First-principles data

crystal	symmetry	system	method	net spin magnetic moment per cell [μ_B]	maximum local spin moment [μ_B]
I1 Mg1 Sc1 Se2	I$\bar{4}$m2	Sc-site Zr, 1 of 5 replaced	BLYP	0.971	0.588